CuAu-I ordered InGaAs2 in P-4m2, Si on In's site next to a vacancy of Ga, In and Ga in alternate (001) planes (the real alloy is mostly random), charge -2, C1 symmetry / HSE06 at r²SCAN's lattice / mean distance from Si to 4 As neighbours (for the defect's Si, 64-site cell, one k-point) 2.413 Å